With r2SCAN meta-GGA, we obtain for CsNbWO₆ (Imma) a formation energy per atom of -2.64 eV atom⁻¹. With PET-OMat-S (machine-learned potential), we obtain for MgHgAsBr (R3m) a formation energy per atom of -0.48 eV atom⁻¹. With RPBE, we obtain for hexagonal titanium diboride (remark: doubtful: it includes the strain energy of another functional's geometry) a formation energy per atom of -1.01 eV atom⁻¹. In the lab, it shows a formation enthalpy of -72.7 kcal/mol (298 K, equilibrium N2 pressure). Calculations on Ti₃IrSi₄ (Pm) with DFT (PBE) (remark: doubtful: it includes the strain energy of another functional's geometry) yield a formation energy per atom of -0.62 eV atom⁻¹. With DFT (PBE), we obtain for Na₂TaNbO₆ (Pm) (remark: doubtful: it includes the strain energy of another functional's geometry) a formation energy per atom of -2.56 eV atom⁻¹. With DFT-LDA, we obtain for In₃Al₃N₄Sb₂ (P3m1) a formation energy per atom of -0.25 eV atom⁻¹. Calculations on ScInN₂ (P4/mmm) with r2SCAN meta-GGA yield a formation energy per atom of -1.00 eV atom⁻¹. Calculations on Ag₆ZnIn (P4/mmm) with PET-OMAD-S (machine-learned potential) yield a formation energy per atom of -0.04 eV atom⁻¹.